Computed values

Crystal, Space group, System, Method, Result
monoclinic HZO (HfZrO4), Pc, -2.4% strain applied along the [001] axis, PBEsol, lattice parameter a 5.081 Å; unit-cell edge length b 5.075 Å; unit cell dimension c 5.114 Å; calculated density 8.404 g/cc; mean nearest-neighbour distance 2.065 Å; distance from oxygen to the closest atom in its first coordination shell 2.035 Å
tetragonal WReO6, P4/mmm, at 2.5 gigapascals, PBE, lattice parameter a 3.800 Å; unit cell dimension c 7.604 Å; calculated density 7.047 g/cc; mean nearest-neighbour distance 1.893 Å; distance from tungsten to the closest atom in its first coordination shell 1.900 Å; longest W bond length in the first coordination shell 1.921 Å